| compound | case | theory | remark | result |
|---|---|---|---|---|
| atomic H adsorbed on Al/Co-terminated CoAl(110) precovered with 14.3 Al per nm² | 0.91 nm² cell | rev-vdW-DF2 | - | shortest H–Al bond length between adsorbate and surface 1.60 Å |
| bare Ni(111) | surface Ni atom (bonded to H and 9 Ni; level with the adsorbate-free surface's top heavy atom; one of 2 alike) beside the adsorbed product of the step N2H4 → NHNH2* + H* (N2H4 dissociates at a bond to H), coverage 1.20 per nm² | r2SCAN on r2SCAN+rVV10 geometries | the product may have lower forms | Bader charge on Ni in the ground state 0.02 e; Bader charge of Ni with the core hole (hole charge included) 0.18 e; m_spin at the Ni site (ground state) 0.61 Bohr magnetons; on-site spin magnetic moment μs of Ni (XPS final state, with core hole) -0.03 Bohr magnetons |
| dissociation of adsorbed Ir(CH2CHCH2)3 to adsorbed Ir(CH2CHCH2)2 and CH2CHCH2 on the Ir(211) surface with NH preadsorbed at a coverage of 7.7 nm⁻² | in-plane cell area 1.82 nm² | rev-vdW-DF2 | - | iridium-carbon distance in the activated complex (bond being broken) 2.58 Å; modulus of the imaginary harmonic frequency of the transition structure on a rigid slab 143 cm⁻¹; Q_ads^TS (Bader, net) -0.40 e; ΔZPE‡ (forward) -0.03 eV |
| the reaction Co(CH3C(O)CHC(CH2)O)(acac)* → Co(acac)* + CH3C(O)CHC(CH2)O* on Si-terminated CoSi2(111) | acac: acetylacetonate | harmonic transition-state theory on optB88-vdW//rev-vdW-DF2 | the same calculation in rev-vdW-DF2 missed its lab check on barriers; the saddle has no imaginary mode on a rigid slab; the barrier may be too low, as DFT didn't follow the whole path | log10 of the forward rate constant in s⁻¹ at 200 °C 12.2; log10 of the forward rate constant in s⁻¹ at 300 °C 12.2; log10 of the forward rate constant in s⁻¹ at 400 °C 12.2; log10(k_rev/s⁻¹) at 300 °C, per site at unit coverages 7.0 |